CaCd4Te5 (calcium cadmium telluride) (space group No. 156) by G0W0 from r2SCAN (with r2SCAN's spin-orbit coupling added) => calculated minimum direct band gap (G0W0+SOC) 1.69 eV, calculated E_g,dir − E_g (G0W0+SOC) 0.00 eV
beta-GaS by G0W0 from r2SCAN (with r2SCAN's spin-orbit coupling added) => calculated minimum direct band gap (G0W0+SOC) 3.06 eV, calculated E_g,dir − E_g (G0W0+SOC) 0.25 eV
Ge2SiSe6 (space group No. 15) by G0W0 from r2SCAN (with r2SCAN's spin-orbit coupling added) => calculated minimum direct band gap (G0W0+SOC) 2.37 eV, calculated E_g,dir − E_g (G0W0+SOC) 0.00 eV
Ba3AlSb3 (barium aluminum antimonide) (space group No. 64) by G0W0 from r2SCAN (with r2SCAN's spin-orbit coupling added) => calculated minimum direct band gap (G0W0+SOC) 1.08 eV, calculated E_g,dir − E_g (G0W0+SOC) 0.00 eV
Na2CdTe2 (sodium cadmium telluride) (space group No. 72) by G0W0 from r2SCAN (with r2SCAN's spin-orbit coupling added) => calculated minimum direct band gap (G0W0+SOC) 2.60 eV, calculated E_g,dir − E_g (G0W0+SOC) 0.00 eV
K2(SeH)Br (space group No. 11) by G0W0 from r2SCAN (with r2SCAN's spin-orbit coupling added) => calculated minimum direct band gap (G0W0+SOC) 5.62 eV, calculated E_g,dir − E_g (G0W0+SOC) 0.00 eV
CdIn4P4Se (space group No. 160) by G0W0 from r2SCAN (with r2SCAN's spin-orbit coupling added) => calculated minimum direct band gap (G0W0+SOC) 1.26 eV, calculated E_g,dir − E_g (G0W0+SOC) 0.00 eV
CdBe4Te5 (space group I-4m2) by G0W0 from r2SCAN (with r2SCAN's spin-orbit coupling added) => calculated minimum direct band gap (G0W0+SOC) 2.67 eV, calculated E_g,dir − E_g (G0W0+SOC) 0.00 eV
Sr3ZnNb2O9 (strontium zinc niobium oxide) (space group No. 164) by G0W0 from r2SCAN (with r2SCAN's spin-orbit coupling added) => calculated minimum direct band gap (G0W0+SOC) 5.08 eV, calculated E_g,dir − E_g (G0W0+SOC) 0.27 eV
Ba2WO5 (barium tungsten oxide) (space group No. 62) by G0W0 from r2SCAN (with r2SCAN's spin-orbit coupling added) => calculated minimum direct band gap (G0W0+SOC) 4.72 eV, calculated E_g,dir − E_g (G0W0+SOC) 0.04 eV
LiInSe2 (lithium indium selenide) (space group No. 33) by G0W0 from r2SCAN (with r2SCAN's spin-orbit coupling added) => calculated minimum direct band gap (G0W0+SOC) 3.06 eV, calculated E_g,dir − E_g (G0W0+SOC) 0.00 eV
Ca3Ga2P4 (space group C2/c) by G0W0 from r2SCAN (with r2SCAN's spin-orbit coupling added) => calculated minimum direct band gap (G0W0+SOC) 2.11 eV, calculated E_g,dir − E_g (G0W0+SOC) 0.10 eV
K2(SH)I (space group No. 11) by G0W0 from r2SCAN (with r2SCAN's spin-orbit coupling added) => calculated minimum direct band gap (G0W0+SOC) 6.11 eV, calculated E_g,dir − E_g (G0W0+SOC) 0.00 eV
olivine-type Mg2SiS4 (space group Pnma) by G0W0 from r2SCAN => calculated minimum direct band gap (G0W0+SOC) 4.94 eV, calculated E_g,dir − E_g (G0W0+SOC) 0.00 eV
KZnAs (space group P4/nmm) by G0W0 from r2SCAN (with r2SCAN's spin-orbit coupling added) => calculated minimum direct band gap (G0W0+SOC) 0.98 eV, calculated E_g,dir − E_g (G0W0+SOC) 0.07 eV
Sr2Ga2O5 (strontium gallium oxide) (space group No. 46) by G0W0 from r2SCAN (with r2SCAN's spin-orbit coupling added) => calculated minimum direct band gap (G0W0+SOC) 4.16 eV, calculated E_g,dir − E_g (G0W0+SOC) 0.00 eV
Tl2Ag2GeTe4 (space group No. 42) by G0W0 from r2SCAN (with r2SCAN's spin-orbit coupling added) => calculated minimum direct band gap (G0W0+SOC) 0.81 eV, calculated E_g,dir − E_g (G0W0+SOC) 0.20 eV
LiCaBr3 (lithium calcium bromide) (space group No. 11) by G0W0 from r2SCAN (with r2SCAN's spin-orbit coupling added) => calculated minimum direct band gap (G0W0+SOC) 7.39 eV, calculated E_g,dir − E_g (G0W0+SOC) 0.00 eV
ZrMo2O8 (space group C2/m) by G0W0 from r2SCAN (with r2SCAN's spin-orbit coupling added) => calculated minimum direct band gap (G0W0+SOC) 4.99 eV, calculated E_g,dir − E_g (G0W0+SOC) 0.14 eV
AlAsSe3 (space group No. 36) by G0W0 from r2SCAN (with r2SCAN's spin-orbit coupling added) => calculated minimum direct band gap (G0W0+SOC) 2.08 eV, calculated E_g,dir − E_g (G0W0+SOC) 0.31 eV
alpha-GaGeTe by G0W0 from r2SCAN (with r2SCAN's spin-orbit coupling added) => calculated minimum direct band gap (G0W0+SOC) 1.05 eV, calculated E_g,dir − E_g (G0W0+SOC) 0.00 eV
ZrW2O8 (zirconium tungsten oxide) (space group No. 164) by G0W0 from r2SCAN (with r2SCAN's spin-orbit coupling added) => calculated minimum direct band gap (G0W0+SOC) 5.67 eV, calculated E_g,dir − E_g (G0W0+SOC) 0.00 eV
CaPb2Br6 (calcium lead bromide) (space group No. 166) by G0W0 from r2SCAN (with r2SCAN's spin-orbit coupling added) => calculated minimum direct band gap (G0W0+SOC) 3.87 eV, calculated E_g,dir − E_g (G0W0+SOC) 0.00 eV
Zn4V2O9 (space group P21) by G0W0 from r2SCAN (with r2SCAN's spin-orbit coupling added) => calculated minimum direct band gap (G0W0+SOC) 4.60 eV, calculated E_g,dir − E_g (G0W0+SOC) 0.02 eV
BiGeTe3 (space group No. 162) by G0W0 from r2SCAN (with r2SCAN's spin-orbit coupling added) => calculated minimum direct band gap (G0W0+SOC) 0.36 eV, calculated E_g,dir − E_g (G0W0+SOC) 0.00 eV
Cd3InSbTe3 (space group R3m) by G0W0 from r2SCAN (with r2SCAN's spin-orbit coupling added) => calculated minimum direct band gap (G0W0+SOC) 0.87 eV, calculated E_g,dir − E_g (G0W0+SOC) 0.00 eV
MgAs4 (magnesium arsenide) (space group No. 92) by G0W0 from r2SCAN (with r2SCAN's spin-orbit coupling added) => calculated minimum direct band gap (G0W0+SOC) 1.60 eV, calculated E_g,dir − E_g (G0W0+SOC) 0.00 eV
Rh2O3(II) by G0W0 from r2SCAN (with r2SCAN's spin-orbit coupling added) => calculated minimum direct band gap (G0W0+SOC) 1.50 eV, calculated E_g,dir − E_g (G0W0+SOC) 0.01 eV
PbZrF6 (lead zirconium fluoride) (space group No. 12) by G0W0 from r2SCAN (with r2SCAN's spin-orbit coupling added) => calculated minimum direct band gap (G0W0+SOC) 7.72 eV, calculated E_g,dir − E_g (G0W0+SOC) 0.08 eV
Ag2CdSnTe3S (space group Cm) by G0W0 from r2SCAN (with r2SCAN's spin-orbit coupling added) => calculated minimum direct band gap (G0W0+SOC) 0.51 eV, calculated E_g,dir − E_g (G0W0+SOC) 0.04 eV
SrIn2Te2Se2 (space group No. 22) by G0W0 from r2SCAN (with r2SCAN's spin-orbit coupling added) => calculated minimum direct band gap (G0W0+SOC) 2.74 eV, calculated E_g,dir − E_g (G0W0+SOC) 0.37 eV
ZnAlSbTe (space group No. 160) by G0W0 from r2SCAN (with r2SCAN's spin-orbit coupling added) => calculated minimum direct band gap (G0W0+SOC) 2.07 eV, calculated E_g,dir − E_g (G0W0+SOC) 0.00 eV